{"formula": "YTi2TaO8", "sg": "C2/m", "xc": "r2SCAN", "mean Bader basin volume (Y) [Å³]": 12.0, "mean Bader basin volume (Ti) [Å³]": 7.3, "mean Bader basin volume (Ta) [Å³]": 9.0, "mean Bader basin volume (O) [Å³]": 13.4}
{"formula": "AuBa2Pt3Sb4", "sg": "P-4m2", "xc": "r2SCAN+rVV10", "mean Bader basin volume (Ba) [Å³]": 25.3, "mean Bader basin volume (Pt) [Å³]": 25.4, "mean Bader basin volume (Au) [Å³]": 24.1, "mean Bader basin volume (Sb) [Å³]": 23.4}
{"formula": "Ag2BeGeS4", "sg": "I-4", "xc": "r2SCAN", "mean Bader basin volume (Ag) [Å³]": 20.9, "mean Bader basin volume (Be) [Å³]": 2.0, "mean Bader basin volume (Ge) [Å³]": 12.8, "mean Bader basin volume (S) [Å³]": 25.3}
{"formula": "CGe6Zr10", "sg": "P-31m", "xc": "r2SCAN", "mean Bader basin volume (Zr) [Å³]": 15.7, "mean Bader basin volume (Ge) [Å³]": 24.3, "mean Bader basin volume (C) [Å³]": 14.8}
{"formula": "cubic O3SnSr", "xc": "r2SCAN", "mean Bader basin volume (Sr) [Å³]": 16.8, "mean Bader basin volume (Sn) [Å³]": 9.1, "mean Bader basin volume (O) [Å³]": 13.7}
{"formula": "Sm3Ni6Ga2", "sg": "Im-3m", "xc": "r2SCAN", "mean Bader basin volume (Sm) [Å³]": 19.6, "mean Bader basin volume (Ni) [Å³]": 14.1, "mean Bader basin volume (Ga) [Å³]": 16.8}
{"formula": "CrGeNi14", "sg": "P4/mmm", "xc": "r2SCAN", "mean Bader basin volume (Cr) [Å³]": 9.7, "mean Bader basin volume (Ni) [Å³]": 10.8, "mean Bader basin volume (Ge) [Å³]": 12.4}
{"formula": "Pd2V", "sg": "Immm", "xc": "r2SCAN", "mean Bader basin volume (V) [Å³]": 10.4, "mean Bader basin volume (Pd) [Å³]": 16.5}
{"formula": "Sr3Mg2Ga4", "sg": "C2/m", "xc": "r2SCAN", "mean Bader basin volume (Sr) [Å³]": 21.6, "mean Bader basin volume (Mg) [Å³]": 10.9, "mean Bader basin volume (Ga) [Å³]": 39.2}
{"formula": "Ba2RhTaO6", "sg": "Fm-3m", "xc": "r2SCAN", "mean Bader basin volume (Ba) [Å³]": 20.7, "mean Bader basin volume (Rh) [Å³]": 11.6, "mean Bader basin volume (Ta) [Å³]": 8.9, "mean Bader basin volume (O) [Å³]": 11.8}
{"formula": "NbNi2Se3", "sg": "P2_1/m", "xc": "r2SCAN+rVV10", "mean Bader basin volume (Ni) [Å³]": 11.9, "mean Bader basin volume (Nb) [Å³]": 13.2, "mean Bader basin volume (Se) [Å³]": 26.1}
{"formula": "Cr2NiO8Rb", "sg": "P-3", "xc": "r2SCAN+U", "mean Bader basin volume (Rb) [Å³]": 25.1, "mean Bader basin volume (Ni) [Å³]": 7.4, "mean Bader basin volume (Cr) [Å³]": 7.3, "mean Bader basin volume (O) [Å³]": 15.7}
{"formula": "Ge2Pd8Se", "sg": "C2/m", "xc": "r2SCAN", "mean Bader basin volume (Pd) [Å³]": 16.1, "mean Bader basin volume (Ge) [Å³]": 12.1, "mean Bader basin volume (Se) [Å³]": 16.9}
{"formula": "O14P4V3Zn", "sg": "P2_1/c", "xc": "r2SCAN+U", "mean Bader basin volume (Zn) [Å³]": 10.5, "mean Bader basin volume (V) [Å³]": 10.1, "mean Bader basin volume (P) [Å³]": 2.8, "mean Bader basin volume (O) [Å³]": 13.4}
{"formula": "Cu5Rh6Sb", "sg": "Cmmm", "xc": "r2SCAN", "mean Bader basin volume (Rh) [Å³]": 15.5, "mean Bader basin volume (Cu) [Å³]": 10.6, "mean Bader basin volume (Sb) [Å³]": 14.6}
{"formula": "AgBaGaGe2", "sg": "I-4m2", "xc": "r2SCAN", "mean Bader basin volume (Ba) [Å³]": 25.9, "mean Bader basin volume (Ag) [Å³]": 21.7, "mean Bader basin volume (Ga) [Å³]": 19.8, "mean Bader basin volume (Ge) [Å³]": 23.5}